Calculated properties

Task: estimate the PBEsol result for orthorhombic Ge5Si3 in Pmm2, orthorhombic (uniaxial [100] strain of -1.5%).
Answer: strain energy Es 2.167 meV atom⁻¹ and uniaxial stress σ (positive in tension) -2.148 GPa

Task: estimate the LDA result for tetragonal yttrium scandium indium nitride (YSc2InN4) in I-4m2, tetragonal (uniaxial [110] strain of -2%).
Answer: strain energy Es 5.117 meV atom⁻¹ and uniaxial stress σ (positive in tension) -6.866 GPa

Task: estimate the PBE+D3(BJ) result for CuAu-I-type Ga2AsSb (uniaxial [001] strain of +4.5%).
Answer: strain energy Es 12.62 meV atom⁻¹ and uniaxial stress σ (positive in tension) 3.140 GPa

Q: What does PBEsol give for rhombohedral Ge3Si3N8 in R-3m, rhombohedral (uniaxial [0001] strain of -2.4%)?
A: The strain energy Es is 10.54 meV atom⁻¹ and the uniaxial stress σ (positive in tension) is -15.37 GPa.